Simulation summary

SiH3CH3 adsorbed on Si-terminated C54-TiSi2(111) precovered with 1.7 C6H6 per nm² (1.82 nm² cell) was studied in r2SCAN+rVV10//rev-vdW-DF2 (remark: the same calculation in rev-vdW-DF2 missed its lab check on clean surfaces; an adsorbed state may be short-lived; the clean surface's cell may differ in width; it binds differently on the clean surface), where its change in adsorption energy from the clean surface (positive if weaker) equals -0.04 eV.

Within r²SCAN, an O atom (bonded to 2 Ga and 2 Zn; 3.05 Å from the defect) at an O vacancy holding one H (charge -1; as H on metal; the missing O was bonded to 2 In and 2 Zn; nearest metals In at 1.7 Å, In at 2.1 Å, Zn at 2.3 Å, Zn at 2.3 Å and In at 3.2 Å) in amorphous In-Ga-Zn oxide (In:Ga:Zn = 4:2:3) (remark: not checked against measurements; a learned potential made the glass; metals trap two of the electrons, and in HSE06 such forms are almost never as stable as charge +1; without the cell's charged background, about 0.2 eV higher per unit of positive charge; with the core hole its sign may differ) is found to have an initial-state O 1s binding-energy shift (relative to its element's mean in the defect-free film) of 0.29 eV and an initial-state O 1s binding-energy shift (relative to the same atom without the defect) of 0.10 eV.

NiCl<sub>2</sub>* → NiCl* + Cl* on I-precovered Ni/Si-terminated NiSi(111) (5.2 I/nm²) (slab area 1.16 × 10⁻¹⁴ cm² per cell) was studied in harmonic transition-state theory on RPBE//rev-vdW-DF2 (remark: the barrier may be too high, as the path starts above the reactants' lowest state; the saddle has no imaginary mode on a rigid slab; the layer rearranges into a higher form than its reference, and a lower one may exist; any barrier to entering the layer is left out; the saddle is mainly another motion than the bond's breaking), where its log10 of the reaction probability per collision from the gas (300 °C, if the layer doesn't block it) equals 0.0.

A magnesium–titanium defect pair (Mg<sub>Si</sub>–Ti<sub>Si</sub>) in 4H-CSi (#186) (4H polytype, charge 0, C1 symmetry, local vibrational mode: the 2nd highest of 4, mostly of atoms other than the defect's Mg, in a phonon gap) was studied in r²SCAN (remark: its lab check passed, but had no case like this; the ground state's spin is unsure), where its isotope shift of the harmonic wavenumber (²⁶Mg in place of ²⁴Mg at the defect's Mg) equals -0.6 cm-1 and its isotope shift of the harmonic wavenumber (¹³C in place of ¹²C at a C 2.12 Å from the defect's Mg) equals -13.4 cm-1.